DFT results

[HSE] a Si vacancy near the interface of SiO2 on 4H-SiC(1-100), 3.8 Å into the 4H-SiC from interface 2, at a site bonded to 4 C (remark: one site in one model; this method missed its lab check): E(-2/-3) − EV in terms of the 4H-SiC valence band edge = 2.87 eV, thermodynamic charge-transition level ε(-2/-3) below the conduction-band minimum of 4H-SiC = 0.27 eV, Fermi level above the amorphous SiO2 VBM at which charge states -2 and -3 have equal formation energy = 5.36 eV, E_CBM(a-SiO2) − ε(-2/-3) = 2.11 eV